Calculated properties

rhombohedral SnInTe in R-3m, rhombohedral (temperature: 300) was studied in Boltzmann equation in the hybrid HSE06+D3, where its HSE06-BTE ⟨κl⟩ at room temperature equals 4.76 W/m·K, its smallest principal value of the HSE06 BTE lattice thermal conductivity tensor at room temperature equals 1.74 W/m·K, its κL,max/κL,min at room temperature (HSE06, BTE) equals 3.61, its mean relative phonon linewidth at room temperature (BTE, HSE06) equals 1.16 % and its off-diagonal share of the lattice thermal conductivity at room temperature in an HSE06 BTE calculation equals 0.77 %. Within Boltzmann equation in the hybrid HSE06, tetragonal AlInAg2Se4 in I-4, tetragonal (temperature: 300) is found to have a HSE06-BTE ⟨κl⟩ at room temperature of 1.11 W/m·K, a smallest principal value of the HSE06 BTE lattice thermal conductivity tensor at room temperature of 1.09 W/m·K, a κL,max/κL,min at room temperature (HSE06, BTE) of 1.04 and a mean relative phonon linewidth at room temperature (BTE, HSE06) of 4.13 %. orthorhombic PdS2 (temperature: 300) was studied in Boltzmann equation in the hybrid HSE06+D3, where its HSE06-BTE ⟨κl⟩ at room temperature equals 33.28 W/m·K, its smallest principal value of the HSE06 BTE lattice thermal conductivity tensor at room temperature equals 5.208 W/m·K, its κL,max/κL,min at room temperature (HSE06, BTE) equals 9.92, its mean relative phonon linewidth at room temperature (BTE, HSE06) equals 0.45 % and its off-diagonal share of the lattice thermal conductivity at room temperature in an HSE06 BTE calculation equals 0.19 %. rhombohedral GaHgSbTe in R3m, rhombohedral (temperature: 300) was studied in Boltzmann equation in the hybrid HSE06, where its HSE06-BTE ⟨κl⟩ at room temperature equals 2.70 W/m·K, its smallest principal value of the HSE06 BTE lattice thermal conductivity tensor at room temperature equals 1.95 W/m·K, its κL,max/κL,min at room temperature (HSE06, BTE) equals 1.58 and its mean relative phonon linewidth at room temperature (BTE, HSE06) equals 3.03 %. Ba3Zn3(TeO6)(PO4)2 in P321 (temperature: 300) was studied in Boltzmann equation in the hybrid HSE06, where its HSE06-BTE ⟨κl⟩ at room temperature equals 1.55 W/m·K, its smallest principal value of the HSE06 BTE lattice thermal conductivity tensor at room temperature equals 1.24 W/m·K, its κL,max/κL,min at room temperature (HSE06, BTE) equals 1.74, its mean relative phonon linewidth at room temperature (BTE, HSE06) equals 4.59 % and its off-diagonal share of the lattice thermal conductivity at room temperature in an HSE06 BTE calculation equals 22.29 %. CdZnSn2As4 in I-4 (temperature: 300) was studied in Boltzmann equation in the hybrid HSE06 (remark: k-mesh untested), where its HSE06-BTE ⟨κl⟩ at room temperature equals 11.10 W/m·K, its smallest principal value of the HSE06 BTE lattice thermal conductivity tensor at room temperature equals 11.01 W/m·K and its κL,max/κL,min at room temperature (HSE06, BTE) equals 1.02. tetragonal HgCuAgGeTe4 in I-4, tetragonal (temperature: 300) was studied in Boltzmann equation in the hybrid HSE06 (remark: k-mesh untested), where its HSE06-BTE ⟨κl⟩ at room temperature equals 1.51 W/m·K, its smallest principal value of the HSE06 BTE lattice thermal conductivity tensor at room temperature equals 1.46 W/m·K and its κL,max/κL,min at room temperature (HSE06, BTE) equals 1.05. monoclinic Ag2B2SeS3 in C2, monoclinic (temperature: 300) was studied in Boltzmann equation in the hybrid HSE06, where its HSE06-BTE ⟨κl⟩ at room temperature equals 1.81 W/m·K, its smallest principal value of the HSE06 BTE lattice thermal conductivity tensor at room temperature equals 1.52 W/m·K, its κL,max/κL,min at room temperature (HSE06, BTE) equals 1.29, its mean relative phonon linewidth at room temperature (BTE, HSE06) equals 3.22 % and its off-diagonal share of the lattice thermal conductivity at room temperature in an HSE06 BTE calculation equals 10.56 %. Mg2CoTa2O8 in C2/c (temperature: 300) was studied in Boltzmann equation in the hybrid HSE06 (remark: without scattering by spins), where its HSE06-BTE ⟨κl⟩ at room temperature equals 4.37 W/m·K, its smallest principal value of the HSE06 BTE lattice thermal conductivity tensor at room temperature equals 3.78 W/m·K and its κL,max/κL,min at room temperature (HSE06, BTE) equals 1.42. trigonal LaRb3Sb2O6 in P-3m1, trigonal (temperature: 300) was studied in Boltzmann equation in the hybrid HSE06, where its HSE06-BTE ⟨κl⟩ at room temperature equals 1.35 W/m·K, its smallest principal value of the HSE06 BTE lattice thermal conductivity tensor at room temperature equals 0.76 W/m·K, its κL,max/κL,min at room temperature (HSE06, BTE) equals 2.17, its mean relative phonon linewidth at room temperature (BTE, HSE06) equals 4.55 % and its off-diagonal share of the lattice thermal conductivity at room temperature in an HSE06 BTE calculation equals 14.76 %. Within Boltzmann equation in the hybrid HSE06, hexagonal Ga2SrO4 in P63, hexagonal (temperature: 300) is found to have a HSE06-BTE ⟨κl⟩ at room temperature of 1.03 W/m·K, a smallest principal value of the HSE06 BTE lattice thermal conductivity tensor at room temperature of 1.02 W/m·K, a κL,max/κL,min at room temperature (HSE06, BTE) of 1.02, a mean relative phonon linewidth at room temperature (BTE, HSE06) of 3.82 % and an off-diagonal share of the lattice thermal conductivity at room temperature in an HSE06 BTE calculation of 55.53 %. Within Boltzmann equation in the hybrid HSE06+D3, monoclinic CaSe3O8 in C2/c, monoclinic (temperature: 300) (remark: relaxed again to a volume 9% smaller than its try's) is found to have a HSE06-BTE ⟨κl⟩ at room temperature of 3.63 W/m·K, a smallest principal value of the HSE06 BTE lattice thermal conductivity tensor at room temperature of 2.51 W/m·K, a κL,max/κL,min at room temperature (HSE06, BTE) of 2.23, a mean relative phonon linewidth at room temperature (BTE, HSE06) of 2.05 % and an off-diagonal share of the lattice thermal conductivity at room temperature in an HSE06 BTE calculation of 10.92 %. Within Boltzmann equation in the hybrid HSE06, B1 MgSe (temperature: 300) is found to have a HSE06-BTE ⟨κl⟩ at room temperature of 9.49 W/m·K, a smallest principal value of the HSE06 BTE lattice thermal conductivity tensor at room temperature of 9.49 W/m·K, a κL,max/κL,min at room temperature (HSE06, BTE) of 1.00, a mean relative phonon linewidth at room temperature (BTE, HSE06) of 3.59 % and an off-diagonal share of the lattice thermal conductivity at room temperature in an HSE06 BTE calculation of 1.26 %. rhombohedral ZnHgSeS in R3m, rhombohedral (temperature: 300) was studied in Boltzmann equation in the hybrid HSE06, where its HSE06-BTE ⟨κl⟩ at room temperature equals 3.39 W/m·K, its smallest principal value of the HSE06 BTE lattice thermal conductivity tensor at room temperature equals 2.84 W/m·K, its κL,max/κL,min at room temperature (HSE06, BTE) equals 1.29, its mean relative phonon linewidth at room temperature (BTE, HSE06) equals 3.40 % and its off-diagonal share of the lattice thermal conductivity at room temperature in an HSE06 BTE calculation equals 2.00 %. CoMn2O4 in I41/amd (temperature: 300) was studied in Boltzmann equation in the hybrid HSE06 (remark: without scattering by spins), where its HSE06-BTE ⟨κl⟩ at room temperature equals 18.98 W/m·K, its smallest principal value of the HSE06 BTE lattice thermal conductivity tensor at room temperature equals 12.35 W/m·K and its κL,max/κL,min at room temperature (HSE06, BTE) equals 1.81. Within Boltzmann equation in the hybrid HSE06, tetragonal AlAgTe2 in I-42d, tetragonal (temperature: 300) is found to have a HSE06-BTE ⟨κl⟩ at room temperature of 1.97 W/m·K, a smallest principal value of the HSE06 BTE lattice thermal conductivity tensor at room temperature of 1.89 W/m·K, a κL,max/κL,min at room temperature (HSE06, BTE) of 1.06 and a mean relative phonon linewidth at room temperature (BTE, HSE06) of 2.23 %. tetragonal ZnCdMg2O4 in I-42m, tetragonal (temperature: 300) was studied in Boltzmann equation in the hybrid HSE06, where its HSE06-BTE ⟨κl⟩ at room temperature equals 24.24 W/m·K, its smallest principal value of the HSE06 BTE lattice thermal conductivity tensor at room temperature equals 16.68 W/m·K, its κL,max/κL,min at room temperature (HSE06, BTE) equals 1.68, its mean relative phonon linewidth at room temperature (BTE, HSE06) equals 0.86 % and its off-diagonal share of the lattice thermal conductivity at room temperature in an HSE06 BTE calculation equals 0.97 %. orthorhombic Mg2BaO3 in Immm, orthorhombic (temperature: 300) was studied in Boltzmann equation in the hybrid HSE06, where its HSE06-BTE ⟨κl⟩ at room temperature equals 8.94 W/m·K, its smallest principal value of the HSE06 BTE lattice thermal conductivity tensor at room temperature equals 7.37 W/m·K, its κL,max/κL,min at room temperature (HSE06, BTE) equals 1.41, its mean relative phonon linewidth at room temperature (BTE, HSE06) equals 1.97 % and its off-diagonal share of the lattice thermal conductivity at room temperature in an HSE06 BTE calculation equals 4.37 %. tetragonal ZrGeO4 in I41/a, tetragonal (temperature: 300) was studied in Boltzmann equation in the hybrid HSE06, where its HSE06-BTE ⟨κl⟩ at room temperature equals 13.07 W/m·K, its smallest principal value of the HSE06 BTE lattice thermal conductivity tensor at room temperature equals 9.23 W/m·K, its κL,max/κL,min at room temperature (HSE06, BTE) equals 1.62, its mean relative phonon linewidth at room temperature (BTE, HSE06) equals 1.11 % and its off-diagonal share of the lattice thermal conductivity at room temperature in an HSE06 BTE calculation equals 3.03 %. Within Boltzmann equation in the hybrid HSE06, orthorhombic CdCu2SiSe3S in Pmn21, orthorhombic (temperature: 300) is found to have a HSE06-BTE ⟨κl⟩ at room temperature of 2.96 W/m·K, a κL along the lowest-κL direction (HSE06, 300 K) of 2.47 W/m·K, a κL,max/κL,min at room temperature (HSE06, BTE) of 1.31, a mean relative phonon linewidth at room temperature (BTE, HSE06) of 3.46 % and an off-diagonal share of the lattice thermal conductivity at room temperature in an HSE06 BTE calculation of 3.75 %. orthorhombic CaBa2P2 in Cmc21, orthorhombic (temperature: 300) was studied in Boltzmann equation in the hybrid HSE06, where its HSE06-BTE ⟨κl⟩ at room temperature equals 1.82 W/m·K, its κL along the lowest-κL direction (HSE06, 300 K) equals 1.58 W/m·K, its HSE06 anisotropy ratio (max/min) of the lattice thermal conductivity at room temperature equals 1.39, its mode-averaged phonon linewidth normalized by frequency at room temperature with the HSE06 hybrid functional equals 2.3 % and its off-diagonal share of the lattice thermal conductivity at room temperature in an HSE06 BTE calculation equals 7.14 %. rhombohedral AlFeO3 in R-3, rhombohedral (temperature: 300) was studied in Boltzmann equation in the hybrid HSE06 (remark: without scattering by spins), where its HSE06-BTE ⟨κl⟩ at room temperature equals 15.66 W/m·K, its smallest principal value of the HSE06 BTE lattice thermal conductivity tensor at room temperature equals 15.62 W/m·K and its κL,max/κL,min at room temperature (HSE06, BTE) equals 1.01. Within Boltzmann equation in the hybrid HSE06, ZnSc2O4 in Fd-3m (temperature: 300) is found to have a HSE06-BTE ⟨κl⟩ at room temperature of 15.17 W/m·K, a smallest principal value of the HSE06 BTE lattice thermal conductivity tensor at room temperature of 15.17 W/m·K, a κL,max/κL,min at room temperature (HSE06, BTE) of 1.00, a mean relative phonon linewidth at room temperature (BTE, HSE06) of 1.67 % and an off-diagonal share of the lattice thermal conductivity at room temperature in an HSE06 BTE calculation of 3.77 %. In the lab, BAs (F-43m) shows a thermal conductivity of 1260 W/(m K) (zincblende, single crystal, 298 K, isotopically pure 10B, highest of many spots, time-domain thermoreflectance). Within Boltzmann equation in the hybrid HSE06, cubic BAs in F-43m, cubic (temperature: 300) is found to have a HSE06-BTE ⟨κl⟩ at room temperature of 1572.22 W/m·K, a smallest principal value of the HSE06 BTE lattice thermal conductivity tensor at room temperature of 1572.22 W/m·K, a κL,max/κL,min at room temperature (HSE06, BTE) of 1.00, a mean relative phonon linewidth at room temperature (BTE, HSE06) of 0.02 % and an off-diagonal share of the lattice thermal conductivity at room temperature in an HSE06 BTE calculation of 0.04 %. Within Boltzmann equation in the hybrid HSE06, monoclinic Cu2GeTe2Se in Cc, monoclinic (temperature: 300) (remark: k-mesh untested) is found to have a HSE06-BTE ⟨κl⟩ at room temperature of 3.43 W/m·K, a smallest principal value of the HSE06 BTE lattice thermal conductivity tensor at room temperature of 3.32 W/m·K and a κL,max/κL,min at room temperature (HSE06, BTE) of 1.06. Ba2ZnSb2 in Ibam (temperature: 300) was studied in Boltzmann equation in the hybrid HSE06, where its HSE06-BTE ⟨κl⟩ at room temperature equals 1.34 W/m·K, its smallest principal value of the HSE06 BTE lattice thermal conductivity tensor at room temperature equals 1.12 W/m·K, its κL,max/κL,min at room temperature (HSE06, BTE) equals 1.38, its mean relative phonon linewidth at room temperature (BTE, HSE06) equals 1.99 % and its off-diagonal share of the lattice thermal conductivity at room temperature in an HSE06 BTE calculation equals 7.40 %. orthorhombic InOF in Fddd, orthorhombic (temperature: 300) was studied in Boltzmann equation in the hybrid HSE06, where its HSE06-BTE ⟨κl⟩ at room temperature equals 3.45 W/m·K, its smallest principal value of the HSE06 BTE lattice thermal conductivity tensor at room temperature equals 2.98 W/m·K, its κL,max/κL,min at room temperature (HSE06, BTE) equals 1.37, its mean relative phonon linewidth at room temperature (BTE, HSE06) equals 4.10 % and its off-diagonal share of the lattice thermal conductivity at room temperature in an HSE06 BTE calculation equals 19.00 %. MgZnO2 in Pna21 (temperature: 300) was studied in Boltzmann equation in the hybrid HSE06, where its HSE06-BTE ⟨κl⟩ at room temperature equals 27.53 W/m·K, its smallest principal value of the HSE06 BTE lattice thermal conductivity tensor at room temperature equals 26.25 W/m·K, its κL,max/κL,min at room temperature (HSE06, BTE) equals 1.13, its mean relative phonon linewidth at room temperature (BTE, HSE06) equals 0.82 % and its off-diagonal share of the lattice thermal conductivity at room temperature in an HSE06 BTE calculation equals 0.92 %. Within Boltzmann equation in the hybrid HSE06, cubic RhBiTe in P213, cubic (temperature: 300) is found to have a HSE06-BTE ⟨κl⟩ at room temperature of 11.74 W/m·K, a smallest principal value of the HSE06 BTE lattice thermal conductivity tensor at room temperature of 11.74 W/m·K, a κL,max/κL,min at room temperature (HSE06, BTE) of 1.00, a mean relative phonon linewidth at room temperature (BTE, HSE06) of 0.32 % and an off-diagonal share of the lattice thermal conductivity at room temperature in an HSE06 BTE calculation of 0.56 %. sulvanite Cu3VS4 in P-43m (temperature: 300) was studied in Boltzmann equation in the hybrid HSE06, where its HSE06-BTE ⟨κl⟩ at room temperature equals 7.73 W/m·K, its smallest principal value of the HSE06 BTE lattice thermal conductivity tensor at room temperature equals 7.73 W/m·K, its κL,max/κL,min at room temperature (HSE06, BTE) equals 1.00, its mean relative phonon linewidth at room temperature (BTE, HSE06) equals 2.30 % and its off-diagonal share of the lattice thermal conductivity at room temperature in an HSE06 BTE calculation equals 1.44 %. monoclinic Nb2ZrZnO8 in C2/c, monoclinic (temperature: 300, grain: 20) was studied in Boltzmann equation in the hybrid HSE06, where its HSE06-BTE ⟨κl⟩ at room temperature equals 3.10 W/m·K, its smallest principal value of the HSE06 BTE lattice thermal conductivity tensor at room temperature equals 1.86 W/m·K, its κL,max/κL,min at room temperature (HSE06, BTE) equals 2.32, its mean relative phonon linewidth at room temperature (BTE, HSE06) equals 2.85 %, its off-diagonal share of the lattice thermal conductivity at room temperature in an HSE06 BTE calculation equals 21.84 % and its isotropically averaged κph for 20 nm grains at room temperature at the HSE06 level equals 2.13 W/m·K. Within Boltzmann equation in the hybrid HSE06+D3, trigonal ZrSeS in P3m1, trigonal (temperature: 300) is found to have a HSE06-BTE ⟨κl⟩ at room temperature of 10.61 W/m·K, a smallest principal value of the HSE06 BTE lattice thermal conductivity tensor at room temperature of 4.30 W/m·K, a κL,max/κL,min at room temperature (HSE06, BTE) of 3.20, a mean relative phonon linewidth at room temperature (BTE, HSE06) of 1.86 % and an off-diagonal share of the lattice thermal conductivity at room temperature in an HSE06 BTE calculation of 0.70 %.